Simulation summary

Q: What does PET-OMat-S (machine-learned potential) give for orthorhombic SrAg5Se4 [Immm] (remark: without LO-TO splitting)?
A: The highest Γ-point phonon frequency is 164 cm⁻¹.

Task: estimate the DFT (PBEsol) result for orthorhombic InGaSSe [Pmn21] (remark: without LO-TO splitting).
Answer: highest Γ-point phonon frequency 342 cm⁻¹